Ca$_{7}$PbTi$_{8}$O$_{24}$ (No. 119) | HSE06 | volume 11 Å³ per atom
Sr$_{8}$Ca$_{18}$HgO$_{27}$ (No. 166) | r2SCAN | volume 15 Å³ per atom